Computed values

[r²SCAN] Al₄Ga₃As₇ in No. 8, neutral missing arsenic atom (site 6 of 7), 28-atom supercell, elemental reference states: formation enthalpy = 4.23 eV
[r2SCAN+SOC] Sr2Ag3GaAl4 in P-4m2, neutral Ag vacancy (4-fold site), 30-atom cell, from the pure elements (remark: doubtful: it includes the strain energy of another functional's geometry): formation enthalpy = 0.87 eV
[HSE06] Al₃Ga₃InAs₇ in No. 160, neutral aluminum-on-arsenic antisite (site 3 of 7), 42-atom supercell, elemental reference states (remark: doubtful: it includes the strain energy of another functional's geometry): formation enthalpy = 3.17 eV
[MS-PBEl] Al₂Cu₃Ni₃ in No. 160, neutral aluminum-on-copper antisite (next to 4 Al, 1 Cu and 3 Ni), 32-atom supercell, elemental reference states (remark: doubtful: it includes the strain energy of another functional's geometry): formation enthalpy = -0.25 eV
[BEEF-vdW] InPd₄Ca₂Sb₃ in No. 115, neutral calcium-on-palladium antisite (site 2 of 3), 30-atom supercell, elemental reference states (remark: doubtful: it includes the strain energy of another functional's geometry): formation enthalpy = 0.79 eV
[r2SCAN+rVV10] Sn₃Mg₄ in No. 71, neutral interstitial tin, Mg-rich limit, 35-atom supercell (remark: doubtful: it includes the strain energy of another functional's geometry): formation enthalpy = 1.61 eV
[TPSS] SnCd₃Pb₄Se₈ in No. 6, neutral interstitial tin, 32-atom supercell, elemental reference states (remark: doubtful: it includes the strain energy of another functional's geometry): formation enthalpy = 1.83 eV
[HSE06] AlGaMgO₄ in No. 12, neutral missing oxygen atom (next to 1 Al, 1 Ga and 2 Mg), 42-atom supercell, elemental reference states (remark: doubtful: it includes the strain energy of another functional's geometry): formation enthalpy = 5.88 eV
[PBEsol] aphthitalite (NaK₃S₂O₈), neutral hydrogen in an interstitial position, 28-atom supercell, elemental reference states: formation enthalpy = 2.34 eV
[HSE06] AuAgBaS₂ in No. 12, neutral interstitial barium, 30-atom supercell, elemental reference states (remark: doubtful: it includes the strain energy of another functional's geometry): formation enthalpy = 0.73 eV
[LAK] SnSi6C7 in R3, neutral C interstitial, 28-atom cell, from the pure elements (remark: doubtful: it includes the strain energy of another functional's geometry): formation enthalpy = 5.61 eV
[r²SCAN] HgCd₂MgTe₄ in No. 38, neutral missing tellurium atom (next to 2 Cd and 2 Hg), 32-atom supercell, elemental reference states: formation enthalpy = 1.81 eV
[rev-vdW-DF2] Mg₂Ca₆N in No. 225, neutral missing nitrogen atom, 36-atom supercell, elemental reference states (remark: doubtful: it includes the strain energy of another functional's geometry): formation enthalpy = 3.05 eV
[LDA] Sn₃Ta₂SSe₉ in No. 156, neutral missing tantalum atom (site 1 of 2), 45-atom supercell, elemental reference states (remark: doubtful: it includes the strain energy of another functional's geometry): formation enthalpy = 2.96 eV
[r²SCAN] MgLa4Zn in P4/mmm, neutral Mg vacancy, 24-atom cell, from the pure elements: formation enthalpy = 1.12 eV
[PBEsol] AlGa₂InP₄ in No. 1, neutral missing gallium atom (site 2 of 2), 48-atom supercell, elemental reference states (remark: doubtful): formation enthalpy = 4.42 eV
[r²SCAN] YAgAl2 in C2/m, neutral Al vacancy, 36-atom cell, from the pure elements: formation enthalpy = 1.80 eV
[r²SCAN] Bi₂In₅Te in No. 42, neutral missing tellurium atom, 32-atom supercell, elemental reference states: formation enthalpy = 1.67 eV
[WC] AlInMg₃O₆ in No. 160, neutral interstitial magnesium, 33-atom supercell, elemental reference states (remark: doubtful: it includes the strain energy of another functional's geometry): formation enthalpy = 2.02 eV
[r²SCAN] In6GaPAs6 in R3m, neutral Ga-on-As antisite (site 1 of 6), 42-atom cell, from the pure elements: formation enthalpy = 2.13 eV
[r²SCAN] SnSi₁₃ in No. 44, neutral missing silicon atom (site 4 of 7), Si-rich limit, 28-atom supercell: formation enthalpy = 2.64 eV
[r2SCAN+rVV10] SnZnFeO₄ in No. 74, neutral argon in an interstitial position, 28-atom supercell, elemental reference states (remark: doubtful: it includes the strain energy of another functional's geometry): formation enthalpy = 6.10 eV
[HSE06] SnPb₄S₄Se in No. 12, neutral missing lead atom (next to 6 S), 30-atom supercell, elemental reference states (remark: doubtful: it includes the strain energy of another functional's geometry): formation enthalpy = 1.93 eV
[rev-vdW-DF2] Cd₃PbSeTe₃ in No. 25, neutral missing lead atom, 32-atom supercell, elemental reference states (remark: doubtful: it includes the strain energy of another functional's geometry): formation enthalpy = 1.17 eV